Calculated properties

Formula	Symmetry	Case	Method	Remark	Result
Fe2NiAl3	Pmmm, #47	-	r2SCAN	-	B0 134 GPa
ZnTa2O6	P42/mnm	neutral O vacancy	r2SCAN	-	change in total cell magnetization due to one vacancy 0.00 μB
Ba3Sc2O5F2	I4/mmm, #139	-	an optimally tuned hybrid (PBE-based)	-	tuned fraction of short-range exact exchange 24.9 %; spread Ω of the Wannier function used in the optimal tuning 1.64 Å²
TlCo3S5	C2/m, #12	-	r2SCAN	-	ρ_calc 5.96 g cm⁻³; decomposition energy (negative if stable) 31 meV atom⁻¹; cohesive energy 3.92 eV per atom
Ta7Se2S	Cm, #8	-	r2SCAN	-	ΔEf -0.50 eV per atom
AgCu2Se2	P-421m, #113	(101) surface plane	r2SCAN	-	E_surf 0.37 J/m2
In2AlN3	Cmc21	-	DD-RSH-CAM with spin-orbit coupling	-	calculated DD-RSH-CAM direct–fundamental gap difference Eg,dir − Eg 0.00 eV
LiTiO(AsO4)	Pnma, #62	-	DD-r²SCANH with spin-orbit coupling	-	DD-r2SCANH minimum direct gap minus fundamental gap 0.17 eV
Gd2Mn2O7	P21	-	r2SCAN	the magnetic order is undecided	magnetization M 0.59 μB per atom
TaCoSi	Pnma, #62	-	r2SCAN	-	V/N 13.0 A^3/atom
Th2Ni2Bi	P4/mbm, #127	(110) surface plane, no spin	r2SCAN	-	work function Φ 3.83 eV
Gd3In5	Cmcm, #63	-	r2SCAN	-	magnetization M 0.00 μB per atom